DFT results

optB88-vdW run on Ba₂BO₃Br (No. 150) (remark: doubtful) finished: hole mass (harmonic mean over directions) = 4.600 m_e
GGA-PBEsol run on KHBr₂ (No. 166) finished: hole mass (harmonic mean over directions) = 1.504 m_e, shear modulus (Hill average) = 1.55 GPa, Young's modulus (Hill average) = 4.42 GPa, elastic constant C11 = 11.11 GPa, elastic constant C12 = 8.07 GPa